{"compound": "Rb4Sm3NpS8", "space_group": "R-3m", "method": "r2SCAN+rVV10", "remark": "4f levels left out", "calculated bandgap [eV]": 0.89}
{"compound": "SrGeF6", "space_group": "Fm-3m", "method": "r2SCAN meta-GGA", "calculated bandgap [eV]": 7.29}